DFT results

According to DFT-PBEsol, Ta6FeGa2 intermetallic [P-62m, #189] has a ΔHf of -0.21 eV per atom.
At the rev-vdW-DF2 level, In2Se2S3 [C2/m, #12] shows a ΔHf of -0.34 eV per atom.
According to AM05, ZrNbMo intermetallic [Imma, #74] has a ΔHf of -0.06 eV per atom.
According to mBEEF, ErCoSi2 [Cmcm] (remark: doubtful: it includes the strain energy of another functional's geometry) has a ΔHf of -0.69 eV per atom.
At the DFT (r2SCAN) level, BaPd3Ga4 [P4/mmm] shows a ΔHf of -0.58 eV per atom.
According to DFT (r2SCAN), calcium cobalt nickel oxide (Ca4Co3NiO4) [Fmmm, #69] (remark: doubtful: it includes the strain energy of another functional's geometry) has a ΔHf of -1.46 eV per atom.
According to hybrid DFT (HSE06), Ga6AlInAs7Sb [Cm, #8] has a ΔHf of -0.42 eV per atom.
At the SOGGA level, lithium magnesium titanium oxide (Li2MgTiO4) [I-4m2, #119] (remark: doubtful: it includes the strain energy of another functional's geometry) shows a ΔHf of -2.67 eV per atom.